Simulation summary

When the dilute limit of Sn doping in ordered TiGe0.75Si0.25 (space group P21/m) is calculated with r2SCAN (remark: it replaces Ge), the solution energy at the solubility limit is 1.27 eV and the volume change is 8.5 Å³ per solute atom.

We ran r2SCAN on the dilute limit of Ta doping in ordered TiGe0.25Si1.75 (space group I212121) (remark: it replaces Ti) and found that its solution energy at the solubility limit is -0.12 eV and its volume change is 0.9 Å³ per solute atom.

When a dilute Mn solute in PrRhIn5 (space group P4/mmm) is calculated with r2SCAN (remark: it replaces Rh; 4f moments left out), the solution energy at the solubility limit is 0.19 eV, the volume change is 5.8 Å³ per solute atom and the impurity moment μ_imp is 3.5 μB.

When a dilute Al solute in Ni20Ga3B6 (space group Fm-3m) is calculated with r2SCAN (remark: it replaces Ga), the solution energy at the solubility limit is -0.11 eV and the volume change is -0.6 Å³ per solute atom.

When a dilute Mg solute in rock-salt ScSe (space group Fm-3m) is calculated with r2SCAN (remark: it replaces Sc), the solution energy at the solubility limit is 0.60 eV, the volume change is 1.0 Å³ per solute atom and the strongest impurity–vacancy binding energy (vacancy on a neighbouring site) is -0.02 eV.

We ran r2SCAN on the dilute limit of Mn doping in YNi2Al3 (space group P6/mmm) (remark: it replaces Al) and found that its solution energy at the solubility limit is -0.02 eV, its volume change is 0.7 Å³ per solute atom and its impurity moment μ_imp is 3.6 μB.

We ran r2SCAN on the dilute limit of Mn doping in Sc3In (space group Pm-3m) (remark: it replaces In) and found that its solution energy at the solubility limit is 0.30 eV, its volume change is -4.2 Å³ per solute atom and its impurity moment μ_imp is -4.3 μB.

When the dilute limit of Al doping in La2Rh3Sn5 (space group Ibam) is calculated with r2SCAN (remark: it replaces Sn), the solution energy at the solubility limit is 1.00 eV and the volume change is -7.4 Å³ per solute atom.

When the dilute limit of Mn doping in L12 Cu3Au is calculated with r2SCAN (remark: it replaces Cu), the solution energy at the solubility limit is 0.40 eV, the volume change is 3.7 Å³ per solute atom and the impurity moment μ_imp is 4.1 μB.

We ran r2SCAN on a dilute Si solute in δ-WN (space group P-6m2) (remark: it replaces W) and found that its solution energy at the solubility limit is 2.98 eV and its volume change is -0.9 Å³ per solute atom.

We ran r2SCAN on the dilute limit of La doping in CaAg2Ge2 (space group I4/mmm) (remark: it replaces Ca) and found that its solution energy at the solubility limit is -0.10 eV and its volume change is 3.6 Å³ per solute atom.

When the dilute limit of Sc doping in BaIrP (space group P213) is calculated with r2SCAN (remark: it replaces Ba), the solution energy at the solubility limit is 1.61 eV and the volume change is -15.1 Å³ per solute atom.

When the dilute limit of Ca doping in SrMg4Sn2 (space group P42/mnm) is calculated with r2SCAN (remark: it replaces Sr), the solution energy at the solubility limit is 0.27 eV and the volume change is -6.8 Å³ per solute atom.

We ran r2SCAN on the dilute limit of Co doping in rock-salt TaN (remark: it replaces Ta) and found that its solution energy at the solubility limit is 0.19 eV, its volume change is -3.1 Å³ per solute atom and its impurity moment μ_imp is 1.9 μB.

When a dilute Cu solute in L12 Mn3Ge (space group Pm-3m) is calculated with r2SCAN (remark: it replaces Mn), the solution energy at the solubility limit is 0.48 eV and the volume change is -0.5 Å³ per solute atom.

When the dilute limit of Cu doping in Zr3Te (space group I-4) is calculated with r2SCAN (remark: it replaces Te), the solution energy at the solubility limit is 0.38 eV and the volume change is -7.7 Å³ per solute atom.

When the dilute limit of Al doping in Mn3Sn2 (space group Pnma) is calculated with r2SCAN (remark: it replaces Sn), the solution energy at the solubility limit is 0.55 eV, the volume change is -5.8 Å³ per solute atom and the impurity moment μ_imp is -0.2 μB.

We ran r2SCAN on the dilute limit of Nb doping in B2 FeCo (remark: it replaces Fe) and found that its solution energy at the solubility limit is 0.79 eV, its volume change is 6.5 Å³ per solute atom and its impurity moment μ_imp is -0.2 μB.

When the dilute limit of Mo doping in D024 TiPd3 is calculated with r2SCAN (remark: it replaces Ti), the solution energy at the solubility limit is 0.76 eV, the volume change is 1.3 Å³ per solute atom and the impurity moment μ_imp is 1.2 μB.

We ran r2SCAN on a dilute Al solute in Ni2Si (space group Pnma) (remark: it replaces Si) and found that its solution energy at the solubility limit is -0.07 eV and its volume change is 1.5 Å³ per solute atom.

We ran r2SCAN on a dilute Hf solute in YAg2Si2 (space group I4/mmm) (remark: it replaces Y) and found that its solution energy at the solubility limit is 1.72 eV and its volume change is -8.3 Å³ per solute atom.

We ran r2SCAN on a dilute Cu solute in Cr3C (space group Pnma) (remark: it replaces Cr) and found that its solution energy at the solubility limit is 0.96 eV and its volume change is 2.9 Å³ per solute atom.

We ran r2SCAN on the dilute limit of Cu doping in Ti7VN8 (space group Fm-3m) (remark: it replaces Ti) and found that its solution energy at the solubility limit is 1.51 eV and its volume change is -0.4 Å³ per solute atom.

We ran r2SCAN on the dilute limit of Ta doping in C49 TiSi2 (space group Cmcm) (remark: it replaces Ti) and found that its solution energy at the solubility limit is 0.48 eV and its volume change is 1.6 Å³ per solute atom.